When an H atom (neighbours Zn at 1.61 Å (which has 3 O), In at 2.09 Å (5 O); nearest O at 2.46 and 2.65 Å) at interstitial H (charge -1; as H on metal; nearest metals Zn at 1.6 Å, In at 2.1 Å, Ga at 2.7 Å, Zn at 2.8 Å and In at 3.2 Å) in amorphous In-Ga-Zn-O (In:Ga:Zn = 2:1:1) is calculated with r²SCAN (remark: such values missed their lab check, which had only other elements; a learned potential made the glass; usually not the lowest form at this charge), the quadrupolar coupling C_Q(²H) is 0.063 MHz and the quadrupole asymmetry parameter η is 0.22.
When TaB [No. 63] is calculated with r2SCAN + Boltzmann transport (remark: this method missed its lab check), the phonon-limited electrical resistivity along a at 295 K is 11.5 micro-ohm cm, the phonon-limited electrical resistivity along b at 295 K is 8.05 micro-ohm cm, the phonon-limited electrical resistivity along c at 295 K is 7.72 micro-ohm cm and the average electrical resistivity over crystal directions at 295 K, phonon scattering only is 8.81 micro-ohm cm.
When interstitial W in monoclinic HfO2 [P21/c] (charge -1, spin 1/2, about C1 symmetry, nucleus: W with 5 O at 2.11 to 2.28 Å and 2 Hf at 2.55 to 2.58 Å, part of the defect and with the most spin) is calculated with r2SCAN on HSE06 geometries (remark: transition-metal guests' couplings missed their lab check; the orbital term is left out, and may be large; the isotropic part lacks core polarization; in a test radical the isotropic part was over 25% off the all-electron value), the axial hyperfine parameter b for ¹⁸³W (with A∥ = a + 2b) is -18.7 MHz.
When the aqueous reaction CH3C(O)OOH + SiH2(OH)(SiH3) → CH3COOH + SiH2(OH)(OSiH3) (undissociated molecules at 1 mol/L in pure water, no explicit solvent) is calculated with ωB97M-V/SMD//B3LYP-D4 (remark: checked against only a few measurements), the Gibbs free energy of reaction at 25 °C is -540.4 kJ mol⁻¹ and the electronic energy of reaction is -548.2 kJ mol⁻¹.
We ran r²SCAN on the nitrogen-germanium pair (N_O–Ge_Y) in cubic Y2O3 [No. 206] (charge +4, C1 symmetry, local vibrational mode: the 2nd highest of 4 found about its light atoms, an asymmetric O-N-O stretch) (remark: its lab check passed, but had no case like this) and found that its Δω_harm (¹⁴N → ¹⁵N at the defect N) is -5.0 1/cm and its change in harmonic vibrational frequency on ¹⁸O labelling of a neighbouring ¹⁶O atom is -5.9 1/cm.
We ran r2SCAN + one-dimensional multiphonon theory with HSE06 coupling on interstitial gallium in InGaZnO4 [No. 10] (ordered cation arrangement, net magnetization 0 μB (q = +3), 1 μB (q = +2), local-minimum rather than ground-state structure for q = +3) (remark: the same atoms are lower as another defect; one charge is never the lowest (negative U); from an extrapolated curve; near or past the s-wave limit, so it only shows fast capture; such values missed their lab check badly, and real capture can be far faster) and found that its direct multiphonon electron capture cross-section at 300 K, charge state +3 is 6e-13 cm².
When the reaction Zn* + 2 F* + DME(g) → Zn vacancy + ZnF2(DME)(g) (DME = 1,2-dimethoxyethane) at a top Zn atom (originally bonded to 4 F and 1 O) on fluorinated ZnO(10-10) in the wurtzite structure, 11.9×10¹⁴ F/cm² (1.34 nm² supercell) is calculated with RPBE//r2SCAN+rVV10 (remark: not checked against measurements; the surface is metastable, as it has a lower form), the overall reaction energy per removed atom is 0.94 eV.
We ran r2SCAN+rVV10 on an isolated slab with 3 metal-atom layers built from bulk antipolar Pbca ZrO2 in the (100) orientation (hkl relative to a 10.1 Å × 5.3 Å × 5.1 Å cell, unpassivated) (remark: not checked against measurements; it may have no barrier to the lower form; only metastable) and found that its average bond length of 2-fold coordinated O at the surface with the lower vacuum level is 1.99 angstrom, its average Bader charge of 2-fold cation-coordinated oxygen at the lower-vacuum-level surface is -1.23 e, its average bond length of 4-fold coordinated O at the surface with the lower vacuum level is 2.25 angstrom and its average Bader charge of 4-fold cation-coordinated oxygen at the lower-vacuum-level surface is -1.37 e.
When the reaction Ru(EtCp)2 → Ru(EtCp)* + EtCp* (Ru(EtCp)2 = bis(ethylcyclopentadienyl)ruthenium) on a-TiO2 (4.1 OH/nm²) (in-plane cell area 1.46 nm², pressure of the gas 10 Pa) is calculated with transition-state theory on optB88-vdW//r2SCAN+rVV10 (remark: r2SCAN+rVV10 missed its lab check on sticking probabilities; a higher saddle may lie on the way; one patch of a glass that a learned potential made; the saddle covers only part of the step; the saddle may be that of another motion; with estimated vibrations), the log10 of the surface reaction rate constant relative to the adsorbed state, k in s⁻¹, T = 250 °C is -17.0.
When an O atom (bonded to 1 In, 1 Ga and 1 Zn; 3.16 Å from the defect) at an O vacancy (charge +2; the missing O was bonded to 2 In and 1 Ga; nearest metals In at 2.2 Å, Ga at 2.5 Å, Zn at 3.2 Å, Zn at 3.3 Å and In at 3.3 Å) in amorphous In-Ga-Zn-O (In:Ga:Zn = 5:1:6) is calculated with r²SCAN (remark: not checked against measurements; a learned potential made the glass; includes a lasting rearrangement of the glass; without the cell's charged background, about 0.2 eV higher per unit of positive charge; with the core hole its sign may differ), the O 1s binding energy shift in the initial-state approximation, relative to the O mean in the pristine film is 0.11 eV and the ΔEB(O 1s, initial state) with respect to the same site in the defect-free cell is -0.33 eV.
We ran optB88-vdW//rev-vdW-DF2 on the cleavage of adsorbed SiCl3I into adsorbed SiCl2I and one Cl adatom on the Si-terminated (021) face of TiSi2 in the C49 structure (lattice constants ordered a < c < b) (remark: the same calculation in rev-vdW-DF2 missed its lab check) and found that its reaction barrier measured from the adsorbed reactant is 0.56 eV and its ETS − E(gas-phase reactant) is 0.01 eV.
When the reaction benzotriazole → C6H5N3* (with its ring open) on bare Cu(111) (0.88 nm² cell) is calculated with rev-vdW-DF2//r2SCAN+rVV10 (remark: r2SCAN+rVV10 missed its lab check on barriers), the activation energy Ea referenced to the adsorbed state is 1.11 eV and the TS energy relative to separated reactants is 0.32 eV.
When the decomposition of surface-bound CH4 to surface-bound CH3 and H on Ir(111) with 7.8 coadsorbed CH per nm² (supercell area of 1.03 nm²) is calculated with harmonic transition-state theory on r2SCAN+rVV10//rev-vdW-DF2 (remark: the same calculation in rev-vdW-DF2 missed its lab check on clean surfaces' barriers), the log10(k1/s⁻¹), forward step, T = 200 °C is 0.9, the log10(k1/s⁻¹), forward step, T = 300 °C is 2.4, the log10(k1/s⁻¹), forward step, T = 400 °C is 3.5, the common logarithm of the rate constant of the back reaction in s⁻¹ per site, at 300 °C and unit coverages is 6.2 and the log10 of the reactive sticking coefficient at 300 °C, neglecting site blocking by the layer is -8.6.
We ran PBEsol on rescaled r2SCAN geometries (VASP) on zinc replacing ruthenium at the intrinsic stacking fault on the (111) plane in Ru [No. 225] (remark: not checked against measurements; the reference site may not be converged) and found that its E_seg at the site nearest the fault plane, negative for binding is 0.366 eV and its E_seg at the most stable site near the fault, negative for binding is -0.084 eV.
When centrosymmetric orthorhombic (Pbcn) HfO2 with Al dopants on 3.12% and Ta dopants on 3.12% of the metal sites (cell and ions relaxed to zero stress, single Hf30AlTaO64 SQS cell) is calculated with r2SCAN+rVV10, the average Bader charge of Al is 2.60 e, the average Bader charge of Hf is 2.74 e, the average Bader charge of Ta is 3.06 e and the average Bader charge of O is -1.37 e.
When polar orthorhombic (Pca21) ZrO2 with Ca on 3.12% of the cation sites and compensating vacancies on 1.56% of the O sites ((001) film at +1% biaxial strain, one quasi-random Zr31CaO63 cell, single domain, axis 1 the long one and 3 along the polarization as counted from fluorite) is calculated with DFT-LDA (remark: not checked against measurements), the substrate-clamped piezoelectric constant d33,f in the out-of-plane direction is -5.31 pm/V.
We ran scalar-relativistic r2SCAN on the Al + Si system (two neutral atoms in free space) (lowest state found, referenced to the free atoms) (remark: not checked against measurements) and found that its interaction energy at a separation of 0.125 Å is 9378.6 eV, its interaction energy at a separation of 0.15 Å is 6912.4 eV, its interaction energy at a separation of 0.2 Å is 4067.7 eV, its interaction energy at a separation of 0.25 Å is 2559.1 eV, its interaction energy at a separation of 0.3 Å is 1704.1 eV and its interaction energy at a separation of 0.35 Å is 1196.5 eV.
We ran r2SCAN+rVV10 on the reaction Si-CH3 + HCl → Si-Cl + CH4 of one molecule with one Si-CH3 bond in organosilicate glass (SiCOH) with CH3/Si = 2/3 (Si27C18O45H54 model) (molecule alongside one representative 1.84 Å linkage but not yet reacted, for attack on Si (linked to 3 O, 1 C) with C leaving (linked to 3 H, 1 Si, at 111°/111°/111° to the bond)) (remark: the glass is a bond-switching model) and found that its net Bader charge of the silicon atom under attack is 3.16 e, its net atomic charge of the leaving C from Bader analysis is -0.74 e, its q_Bader(Cl of the molecule) is -0.39 e and its Bader charge on the transferred H atom is 0.36 e.
When substitutional tin on the nitrogen site in Ta2N [No. 162] (lowest of the nonequivalent sites, elemental-reference or zero-vacancy-energy bounds for the rich limits, equilibrium with other compounds disregarded) is calculated with RPBE on r2SCAN geometries (remark: not checked against measurements), the solution energy of Sn under Ta-rich conditions, relative to bulk Sn is 7.05 eV and the solution energy of Sn under N-rich conditions, relative to bulk Sn is 9.40 eV.
When the hydrogen-hydrogen pair (H_i–H_i) in Si (charge 0, nearly D2d symmetry, local vibrational mode: the 4th highest of 4, mainly a rattling of the whole H2 molecule) is calculated with r²SCAN, the kinetic energy distribution (KED) fraction for one of the two H atoms in the defect is 0.47, the fraction of the mode's kinetic energy on the other of the two defect H atoms is 0.46 and the angular deviation from ⟨100⟩ of the motion of one atom of the defect's hydrogen pair is 11 degrees.
We ran scalar-relativistic ωB97M-V on an isolated pair of neutral As and Pt atoms (lowest electronic state found, relative to the separate atoms) (remark: not checked against measurements; lacks spin-orbit coupling, which matters here) and found that its interaction energy at a separation of 1.1 Å is 126.8 eV, its interaction energy at a separation of 1.2 Å is 77.89 eV, its interaction energy at a separation of 1.3 Å is 47.08 eV, its interaction energy at a separation of 1.4 Å is 27.68 eV, its interaction energy at a separation of 1.5 Å is 15.38 eV and its interaction energy at a separation of 1.6 Å is 7.616 eV.
When the removal of one surface atom as PH3(g) on initially bare InP(110), after adsorbing 16.3 H per nm² (1.47 nm² cell) is calculated with r2SCAN+rVV10 (remark: not checked against measurements; a rebuilt layer, which a real surface needn't reach; an upper bound), the lowest removal energy found among the sites, with any ligands supplied by the surface is 1.43 eV.
We ran optB88-vdW//rev-vdW-DF2 on cyclic C(CHCH)CCCHCHCH adsorbed on the Mo(321) surface (remark: the same calculation in rev-vdW-DF2 missed its lab check) and found that its formation energy (reference species: CH4(g), H2(g)) is 6.15 eV.
We ran optB88-vdW//r2SCAN+rVV10 on an inhibitor layer of 1,2-ethanedithiol (bound by ethanedithiol → C2H5S2* + ½ H2) on clean TiN(100) (surface cell area 1.78 nm²) (remark: r2SCAN+rVV10 missed its lab check on layers' densities and losses; its electronic state is in doubt) and found that its coverage-dependent reaction energy per added molecule (3.4 to 3.9 molecules per nm²) is -0.77 eV.
We ran HSE on Al on Si's site next to C on N's site in β-Si3N4 [P63/m] (charge +1, spin 1/2, on the N site with 3 Si at a mean 1.73 Å, about C1 symmetry, nucleus: Si with 3 N at 1.71 to 1.73 Å and 1 C at 1.93 Å, 1.93 Å from the atom with the most spin, the higher in isotropic coupling's size of 2 such) and found that its spin density integrated over the atom's Voronoi cell is 0.002 electrons, its PAW-sphere s spin population of the atom is -0.002 electrons, its p-projected spin magnetization within the atom's PAW sphere is -0.003 electrons and its d-projected spin magnetization within the atom's PAW sphere is 0.004 electrons.
We ran PBEsol on r2SCAN geometries on an O vacancy (4.3 Å into the monoclinic HfO2(010) from the electrode's outer plane; nearest its centre are Hf at 2.2 Å, O at 2.3 Å and O at 2.5 Å) in a stack of MIM structure with a monoclinic HfO2(010) dielectric, TiN(001) electrodes and 3.7 × 10¹⁴ cm⁻² of excess O (remark: atoms' shifts narrowly missed their lab check; one small model of the interface; includes a wider rearrangement of the stack) and found that its change in O 1s binding energy on introducing the defect (initial-state model, single atom, lower in value of 2 kinds of site 2.7 Å from the defect centre) is -0.02 eV, its initial-state O 1s BE shift due to the defect for the atom with the higher of 2 distinct values 2.7 Å from its center is 0.06 eV, its initial-state contribution to the defect-induced Hf 4f binding-energy shift of an atom 2.9 Å from the defect's center is 0.05 eV, its initial-state contribution to the defect-induced Hf 4f binding-energy shift of an atom 3.0 Å from the defect's center is -0.05 eV, its change in O 1s binding energy on introducing the defect (initial-state model, single atom, lower in value of 2 kinds of site 3.1 Å from the defect centre) is -0.05 eV and its initial-state O 1s BE shift due to the defect for the atom with the higher of 2 distinct values 3.1 Å from its center is 0.06 eV.
We ran RPBE on rescaled r2SCAN geometries (VASP) on Cd on Au's site at the intrinsic stacking fault on (111) in Au [Fm-3m] (remark: not checked against measurements) and found that its E_seg at the site nearest the fault plane, negative for binding is -0.038 eV.
We ran HSE on H on Ge's site in zinc-blende GeSi [F-43m] and found that its closest hydrogen–silicon distance, charge state +1 is 1.50 angstrom, its H displacement from the ideal lattice site, charge state +1 is 1.01 angstrom, its closest hydrogen–silicon distance, charge state 0 is 1.50 angstrom, its H displacement from the ideal lattice site, charge state 0 is 1.01 angstrom, its closest hydrogen–silicon distance, charge state -1 is 1.54 angstrom and its H displacement from the ideal lattice site, charge state -1 is 1.09 angstrom.
When Si–Si backbond rupture by HF in an aqueous medium at a Si(100) site modeled as Si(OH)2-Si on an edge of a Si10 cage with H termination (microsolvated by 3 extra waters, 1 mol/L etchant, associative route) is calculated with ωB97M-V/SMD//B3LYP-D4 (remark: this method missed its lab check; the vibrations don't confirm a saddle), the ΔG(separated reactants → TS2) for Si–Si bond cleavage at 25 °C is 57.5 kJ mol⁻¹.
When the reaction Si-O + HCl → Si-Cl + H-O of one molecule with one Si-O bond in OH-containing amorphous SiO2 (OH/Si molar ratio 1/6, cell composition Si36O75H6) (scission of a representative 1.59 Å bond, with 4 O around the attacked silicon and 2 Si subtending 172° at the leaving oxygen) is calculated with rev-vdW-DF2 on r2SCAN+rVV10 geometries (remark: the same calculation in r2SCAN+rVV10 missed its lab check on reaction energies; the glass is a bond-switching model; the attacked bond doesn't fully break), the E(product) − E(empty glass) − E(free molecule) is 1.04 eV.
When the reaction Ru(tmm)(CO)3 → Ru(tmm)(CO)2* + CO* (Ru(tmm)(CO)3 = tricarbonyl(trimethylenemethane)ruthenium) at a full inhibitor layer of ethanol (bound by EtOH → C2H5O* + ½ H2; 5.4 per nm²), less one molecule per cell, on clean Co(0001) surface (in-plane cell area 1.47 nm², pressure of the gas 10 Pa) is calculated with transition-state theory on optB88-vdW//r2SCAN+rVV10 (remark: not checked against measurements; from a constrained structure, not a true saddle; the product can fall back, so it assumes a further step that takes 1 s; the reference layer relaxed to a lower form; the top may be a constrained point on the way into the layer; with estimated vibrations), the log10 of the net turnover frequency in s⁻¹ at 150 °C, neglecting competing reactions is -10.9, the log10 of the net turnover frequency in s⁻¹ at 250 °C, neglecting competing reactions is -11.7 and the log10 of the net turnover frequency in s⁻¹ at 350 °C, neglecting competing reactions is -12.3.
When interstitial N at the coincidence interface of C54 TiSi2(001) with Ru(0001) (most stable interstitial site, one solute atom per 0.79 nm², matched at 1:3 surface cells, rotated by 29.9°, Ru strained by 2% and 1.4%, with a the shortest axis and c the longest) is calculated with r²SCAN (remark: not checked against measurements; an idealized interface, with no sites tried inside the Ru), the segregation energy relative to an interstitial site in bulk TiSi2 (negative = favourable) is -0.33 eV.